First-principles data

formula & symmetry & system & method & remark & result \\
\hline
Ta2N & P-31m & substitutional ruthenium impurity at the nitrogen site, lowest-energy inequivalent site, rich limits bounded by the elemental phases or spontaneous vacancy formation, competing compounds not considered & PBEsol on r2SCAN geometries & not checked against measurements & solution energy (Ta-rich, Ru from bulk Ru) 4.49 eV; solution energy (N-rich, Ru from bulk Ru) 7.66 eV \\
Co atom dissolved interstitially in amorphous CaMgSi2O6 & - & in charge state +1, EF = (E_VBM + E_CBM)/2, averaged over the most favourable site per cell & HSE06 on r2SCAN geometries & not checked against measurements; a learned potential made the glass; the glass settled further in some cells & solution energy (against a free Co atom) -2.65 eV \\
hydrogenated a-SiCN containing 21 atom % H (Si46N32C26H28 supercell) & - & one He atom, guest in the most stable position of one cell, its centre 2.23 Å from the nearest atom of the empty glass, nearest guest–host pair He–H at 2.23 Å & rev-vdW-DF2 on r2SCAN+rVV10 geometries & not checked against measurements; the glass is a bond-switching model & solution energy (from the free gas, negative if bound) -0.06 eV \\
Bi atom dissolved interstitially in amorphous SiO2 & - & in charge state +1, EF = (E_VBM + E_CBM)/2, averaged over the most favourable site per cell & PBEsol on r2SCAN geometries & not checked against measurements; a learned potential made the glass & solution energy (against bulk Bi) 2.94 eV; solution energy (against a free Bi atom) 0.04 eV \\
Cu atom dissolved interstitially in amorphous TaC & - & initial guess: largest voids, structure relaxed, mean across sites & r2SCAN & not checked against measurements; a learned potential made the glass; the glass settled further at some sites & solution energy (against bulk Cu) -0.03 eV \\
an extra Sb atom in organosilicate glass (SiCOH) with one methyl group to each Si & - & charge 0, mean over cells' lowest sites & HSE06 on r2SCAN geometries & not checked against measurements; the glass is a bond-switching model & solution energy (against a free Sb atom) -0.20 eV \\
TiTaN2 & I41/amd & substitutional cobalt impurity at the titanium site, atomically ordered alloy & optB86b-vdW on r2SCAN geometries & not checked against measurements & solution energy (against bulk Co and bulk Ti) 3.95 eV \\
SiO2 in the amorphous state & - & one N2 molecule, guest in the most stable position of one cell, its centre 3.06 Å from the nearest atom of the empty glass, nearest guest–host pair N–O at 2.97 Å & PBE0-D3(BJ) on r2SCAN+rVV10 geometries & not checked against measurements; a learned potential made the glass & solution energy (from the free gas, negative if bound) -0.23 eV \\
carbon-doped oxide (SiCOH) with one CH3 per Si (amorphous Si22C22O33H66 model) & - & one HCl molecule, guest in the most stable position of one cell, its centre 2.7 Å from the nearest atom of the empty glass, nearest guest–host pair H–O at 1.80 Å & r2SCAN on r2SCAN+rVV10 geometries & not checked against measurements; the glass is a bond-switching model & solution energy (from the free gas, negative if bound) -0.28 eV \\
W atom dissolved interstitially in amorphous W4N & - & initial guess: largest voids, structure relaxed, mean across sites & RPBE on r2SCAN geometries & not checked against measurements; a learned potential made the glass & solution energy (against bulk W) 1.65 eV \\
GeS2 in the amorphous state & - & one He atom, guest in the most stable position of one cell, its centre 3.74 Å from the nearest atom of the empty glass, nearest guest–host pair He–S at 3.74 Å & r2SCAN+rVV10 & not checked against measurements; a learned potential made the glass & solution energy (from the free gas, negative if bound) -0.03 eV; zero-point correction to the solution energy 0.01 eV \\
phosphosilicate glass (PSG) with P:Si = 1:8 (Si32P4O74 model) & - & one H2O molecule, guest in the most stable position of one cell, its centre 2.16 Å from the nearest atom of the empty glass, nearest guest–host pair H–O at 1.70 Å & PBE0-D3(BJ) on r2SCAN+rVV10 geometries & not checked against measurements; the glass is a bond-switching model & solution energy (from the free gas, negative if bound) -0.46 eV \\